First-principles data

SrF<sub>2</sub>(110) [Fm-3m] grown on PbZrO<sub>3</sub>(001) [Pbam] by r2SCAN+rVV10 → interfacial work of separation 0.931 J m⁻², minimum distance across the interface d<sub>min</sub> 2.27 Å, interface dipole -1.26 eV
interface of ZnO with CdZnO (Cd content 25%) grown on Cd<sub>0.125</sub>Zn<sub>0.875</sub>O(0001) by HSE06+SOC (remark: this method failed a lab check: barrier for holes) → valence band discontinuity ΔE<sub>v</sub> (positive if higher in ZnO) -0.0948 eV